DFT results

compound & space group & system & method & remark & result \\
\hline
Al$_{4}$Ca$_{2}$PdPt$_{5}$ & Cmmm & - & LDA & - & energy of mixing from CaPt3Al2 and CaPd3Al2 in the P6/mmm structure -3.787 meV/atom \\
Co$_{7}$Rh$_{3}$ & Amm2 & - & PBEsol & - & volume 11.5 Å³ per atom \\
AuBi$_{6}$Pd (11$\bar{2}$0) surface & R$\bar{3}$ & 3.5 Å thick film & HISS & doubtful: it includes the strain energy of another functional's geometry & surface energy 0.43 J/m² \\
OSc$_{4}$ (110) surface & Cmce & 8.4 Å thick film & PBEsol & - & density of states within about 0.2 eV of the Fermi level 1.622 states/eV per atom \\
AgAl$_{9}$CuTi & P4mm & neutral Al vacancy (next to 2 Ag, 8 Al and 2 Cu), simulation box of 24 atoms & r2SCAN+SOC & - & density of states within about 0.4 eV of the Fermi level 0.395 states/eV per atom \\
Mg$_{3}$Pd$_{2}$PtY$_{3}$ (10$\bar{1}$0) surface & P$\bar{6}$2m & 12.6 Å thick film & WC & - & density of states within about 0.2 eV of the Fermi level 0.827 states/eV per atom \\
Cd3S2Te & Imm2 & (010) surface, 12.8 Å film & HSE06 & - & ionization potential 5.72 eV \\
Mo$_{7}$Pt$_{3}$W$_{2}$ & Pm & - & r2SCAN+SOC & - & density of states within about 0.4 eV of the Fermi level 0.789 states/eV per atom \\
Br$_{18}$Mg$_{3}$MnSn$_{2}$ & P$\bar{1}$ & - & mBEEF & - & largest spin moment on one atom 3.347 μB \\
Al$_{2}$Sn$_{2}$Sr$_{3}$ (100) surface & Immm & 11.1 Å thick film & r2SCAN & - & density of states within about 0.2 eV of the Fermi level 0.749 states/eV per atom \\
CoO$_{2}$Pt delafossite & - & - & OFR2 & doubtful & density of states within about 0.4 eV of the Fermi level 0.237 states/eV per atom \\
MnO$_{8}$SbSn$_{2}$ & Cmmm & neutral Sb-on-Sn antisite, simulation box of 24 atoms & PBEsol & - & density of states within about 0.4 eV of the Fermi level 0.163 states/eV per atom; spin polarisation near the Fermi level 79.78 %; net spin moment of the cell 8.762 μB; largest spin moment on one atom 3.671 μB \\
Cu$_{2}$RhSe$_{4}$ & P2/m & P-on-Se substitution (next to 2 Cu and 2 Rh), 1 out of 16 & PBEsol & - & substitution energy 0.43 eV \\
Al$_{5}$Fe$_{4}$Ir & - & (110) slab, thickness ≈ 8 Å, Zn substituted for the outermost Al & HSE06 & - & density of states within about 0.2 eV of the Fermi level 0.278 states/eV per atom; spin polarisation near the Fermi level 4.69 %; largest spin moment on one atom 3.065 μB \\
AgZn5 & P-62m & neutral Zn-on-Ag antisite, 36-atom cell, Zn-rich & r2SCAN & - & defect formation energy 0.16 eV \\
Al$_{4}$CoCu$_{5}$ & C2/m & - & r2SCAN & - & energy of formation -0.16 eV per atom \\